{"compound": "the reaction RhCl(CO)2* → RhCl(CO)* + CO* on Rh(111) precovered with 6.0 NH per nm²", "system": "1.01 nm² cell", "method": "rev-vdW-DF2", "remark": "the layer rearranges into a higher form than its reference, and a lower one may exist", "TS Rh···C distance (bond cleavage) [angstrom]": 2.60, "transition-state imaginary-mode wavenumber with immobile slab atoms, sign dropped [cm-1]": 134, "net Bader charge of the adsorbate at the transition state [e]": -0.71, "ZPE correction to the forward barrier [eV]": -0.02}
{"compound": "Rh(CO)₂* → Rh(CO)* + CO* over the Si-terminated (011) facet of RhSi (MnP-type structure, b < a < c)", "method": "rev-vdW-DF2", "TS Rh···C distance (bond cleavage) [angstrom]": 2.52, "transition-state imaginary-mode wavenumber with immobile slab atoms, sign dropped [cm-1]": 91, "net Bader charge of the adsorbate at the transition state [e]": -0.60, "ZPE correction to the forward barrier [eV]": -0.02}